K2CdSnBr6 (space group R3, no. 146)
functional: GW (G₀W₀@r2SCAN)
calculated energy gap: 3.25 eV

CoNiCu3 (space group Fmm2, no. 42), ordered I4mm structure
functional: r²SCAN
calculated energy gap: 0.00 eV

NaGaBi (space group C2/m, no. 12), applied [100]–[010] shear of +1.2%
functional: HSE06
calculated energy gap: 0.00 eV

BaLaFeTiO6 (space group I-4)
functional: HSE06
remark: not the ground state
calculated energy gap: 2.88 eV

Ba2TlNbO6 (space group C2/m, no. 12)
functional: HSE06
calculated energy gap: 3.62 eV

Pb2TiBiSe6 (space group R-3, no. 148)
functional: HSE06
calculated energy gap: 0.00 eV

VAu4 (space group C2/m, no. 12), applied [010]–[100] shear of +3.6%
functional: PBEsol
calculated energy gap: 0.00 eV

MgHF (space group I41md, no. 109)
functional: DD-r2SCANH
calculated energy gap: 8.41 eV

Ti2Cu3 (space group I4/mmm, no. 139), applied [001]–[100] shear of +0.75%
functional: HISS
calculated energy gap: 0.00 eV

zinc aluminate spinel (space group Fd-3m, no. 227), biaxially strained by +2.4% in the (111) plane
functional: PBEsol+D3(BJ)
calculated energy gap: 3.50 eV

LuZnSbO (space group P4/nmm, no. 129)
functional: MN15
calculated energy gap: 1.69 eV

BaNbSb2O8 (space group P-3m1, no. 164)
functional: PBEsol
calculated energy gap: 0.00 eV

Pd6Se (space group R-3m, no. 166)
functional: PBEsol+DMFT
calculated energy gap: 0.00 eV

Ga2Al2NP3 (space group P3m1, no. 156)
functional: TASK
calculated energy gap: 1.43 eV

ordered Ti0.8Zr0.2S2 (space group P-3m1, no. 164)
functional: HSE06+D3(BJ)
calculated energy gap: 0.82 eV

ordered In0.4Ga0.4Al0.2Sb (space group C2221, no. 20), ε_biax = +1% in the (001) plane, all other strains zero
functional: SCAN0
calculated energy gap: 1.02 eV